DFT results

## InSbS3 (Pmn21)
PET-OMAD-S+D3(BJ) (machine-learned potential) results
remark: without LO-TO splitting
top optical phonon: 326 cm-1